Simulation summary

Within HSE06, a (11-20)-oriented ordered In₀.₆Al₀.₄Sb surface [R3m] (6.8 Å film) is found to have a calculated band gap of 0.7 eV.
cesium rubidium manganese oxide (Cs₂RbMnO₄) [Imm2] was studied in r²SCAN, where its calculated band gap equals 2.1 eV.
Within r2SCAN+rVV10, a (110)-oriented chromium diarsenide surface [Cmc2₁] (8.8 Å film) is found to have a calculated band gap of 0.0 eV.
Within HSE06, Ba₃AsPS₈ [P3m1] is found to have a calculated band gap of 2.5 eV.
The (11-20) face of yttrium hafnium nitride (YHfN₂) [R-3m] (4.9 Å film) was studied in r2SCAN+SOC, where its calculated band gap equals 0.0 eV.
The (10-10) face of Mg₄Rh₂Ag₃ intermetallic [P-3m1] (3.8 Å film) was studied in PBEsol+DMFT, where its calculated band gap equals 0.0 eV.
Ti3RhPt2 [P4/mmm] was studied in HISS, where its calculated band gap equals 0.0 eV.
Within r²SCAN, a sheet of WReSe4 [Pmmn] (1 layer) is found to have a calculated band gap of 0.0 eV.
Within BLYP, RbCrSe2 [R3m] is found to have a calculated band gap of 1.0 eV.
Within MS-PBEl, a (010)-oriented Ga₃NAsSb surface [Imm2] (3.9 Å film) is found to have a calculated band gap of 0.0 eV.
NbNi4 [Imma] was studied in MGGAC, where its calculated band gap equals 0.0 eV.
Within LDA, a (110)-oriented zinc monoxide surface [I4cm] (4.5 Å film) is found to have a calculated band gap of 1.1 eV. When bulk ZnO (phase not stated) is measured, the band gap is 3.2 eV (probably optical gap).
A film with its surfaces parallel to the (10-10) planes of calcium iridium aluminum silicide (Ca₃IrAl₃Si₂) (about 12 Å thick (on the ordered crystal's own axes), with Ba for the outermost Ca) was studied in r²SCAN, where its calculated band gap equals 0.0 eV.
barium strontium zinc fluoride (Ba₂Sr₂Zn₃F₁₄) [P3] was studied in B3PW91, where its calculated band gap equals 7.5 eV.
Within SCAN, ordered GeSe₀.₆₂₅S₀.₃₇₅ [Cm] is found to have a calculated band gap of 0.4 eV.
The (010) face of barium calcium sulfide (Ba₂CaS₃) [Immm] (12.3 Å film) was studied in sX-LDA, where its calculated band gap equals 2.6 eV.
The (11-20) face of strontium nickel fluoride (SrNi₂F₆) [P-31m] (7.8 Å film) was studied in r²SCAN, where its calculated band gap equals 2.6 eV.
a (110)-oriented GaAlNAs surface [P222₁] (7.1 Å film) was studied in LDA, where its calculated band gap equals 0.7 eV.
The (001) face of Ti₅VRh₆ intermetallic [Immm] (12.1 Å film) was studied in HSE06, where its calculated band gap equals 0.0 eV.
The (010) face of indium gallium aluminum phosphide (InGa₃AlP₅) [Cm] (3.9 Å film) was studied in HSE06, where its calculated band gap equals 2.7 eV.
Within r²SCAN, a (100)-oriented Sc₄SiSe₃ surface [I4/mmm] (13.5 Å film) is found to have a calculated band gap of 0.0 eV.
Within r²SCAN, a nanosheet of PtSeTe [P-3m1] (1 layer) (remark: doubtful: the gap is so narrow that the bands may be crossed or inverted) is found to have a calculated band gap of 0.1 eV.
magnesium zinc silver fluoride (MgZnAgF₅) [Cmc2₁] was studied in mBJ, where its calculated band gap equals 4.5 eV.
The (11-20) face of RhCu₂Al₃ intermetallic [P-3m1] (8.4 Å film) was studied in SOGGA, where its calculated band gap equals 0.0 eV.